Calculated properties

Calculations on interstitial H at the asymmetric 52.2° grain boundary (3 -4 0)/(2 -11 10) (Σ75) in fcc Cu (site ranked 1 of 151 from the most stable by a learned potential, 1.04 solute atoms per nm²) with GGA-PBEsol (remark: not checked against measurements; may depend on the cell's size) yield a solute energy relative to that at its most favourable site in bulk Cu (negative values indicate a segregation tendency) of -0.23 eV.